Simulation summary

Calculations on the prereaction complex for gas-phase formation of Sc(NH2)3 and HCl from Sc(NH2)2Cl and NH3 by protonolysis (singlet spin state) with ωB97X-D3(BJ) yield a H-Cl bond distance (bond that forms during the reaction) of 3.09 Å and a H-Cl MBO (bond formed on reaction) of 0.00.
With ωB97X-D3(BJ), we obtain for the prereaction complex for gas-phase formation of Nb(OH)4Cl and HCl from Nb(OH)3Cl2 and H2O by protonolysis (singlet spin state) a H-Cl bond distance (bond that forms during the reaction) of 2.58 Å and a H-Cl MBO (bond formed on reaction) of 0.03.
Calculations on the prereaction complex for gas-phase formation of MoO(CH3O)3Cl and HCl from MoO(CH3O)2Cl2 and CH3OH by protonolysis (singlet spin state) with ωB97X-D3(BJ) yield a H-Cl bond distance (bond that forms during the reaction) of 2.53 Å and a H-Cl MBO (bond formed on reaction) of 0.03.
Calculations on the gas-phase protonolysis TS for MoCl2I3 + HI → MoClI4 + HCl (S = 1/2 pathway) with ωB97X-D3(BJ) yield a bond-forming H···Cl distance of 1.70 Å and a H–Cl Mayer bond order (forming bond) of 0.31.
Calculations on the reactant complex of the gas-phase protolysis WO(CH3O)3Cl + CH3OH → WO(CH3O)4 + HCl (singlet) with ωB97X-D3(BJ) yield a H-Cl bond distance (bond that forms during the reaction) of 2.49 Å and a H-Cl MBO (bond formed on reaction) of 0.03.
With ωB97X-D3(BJ), we obtain for the prereaction complex for gas-phase formation of ZrClF3 and HCl from ZrCl2F2 and HF by protonolysis (singlet spin state) a H-Cl bond distance (bond that forms during the reaction) of 2.33 Å and a H-Cl MBO (bond formed on reaction) of 0.06.
Calculations on the transition state of the gas-phase protolysis BCl2OCH3 + CH3OH → BCl(OCH3)2 + HCl (singlet path) with ωB97X-D3(BJ) yield a bond-forming H···Cl distance of 1.68 Å and a H–Cl Mayer bond order (forming bond) of 0.42.
Calculations on the reactant complex of the gas-phase protolysis ZnCl2 + CH3CH(CH3)OH → Zn(CH3CH(CH3)O)Cl + HCl (singlet) with ωB97X-D3(BJ) yield a H-Cl bond distance (bond that forms during the reaction) of 3.08 Å and a H-Cl MBO (bond formed on reaction) of 0.00.
Calculations on the gas-phase protonolysis TS for TaCl5 + CH3CH2OH → Ta(CH3CH2O)Cl4 + HCl (via the spin-singlet route) with ωB97X-D3(BJ) yield a bond-forming H···Cl distance of 1.43 Å and a H–Cl Mayer bond order (forming bond) of 0.68.
With ωB97X-D3(BJ), we obtain for the YCl3···(CH3)2NNH2 reactant complex on the gas-phase protonolysis pathway to Y(CH3N(CH3)NH)Cl2 + HCl (singlet spin state) a H-Cl bond distance (bond that forms during the reaction) of 2.76 Å and a H-Cl MBO (bond formed on reaction) of 0.03.
With ωB97X-D3(BJ), we obtain for the prereaction complex for gas-phase formation of SiHCl(OH)2 and HCl from SiHCl2OH and H2O by protonolysis (singlet spin state) a H-Cl bond distance (bond that forms during the reaction) of 3.12 Å and a H-Cl MBO (bond formed on reaction) of 0.00.
Calculations on the gas-phase protonolysis TS for GeCl4 + (CH3)2NNH2 → GeCl3NHN(CH3)2 + HCl (via the spin-singlet route) with ωB97X-D3(BJ) yield a bond-forming H···Cl distance of 1.74 Å and a H–Cl Mayer bond order (forming bond) of 0.41.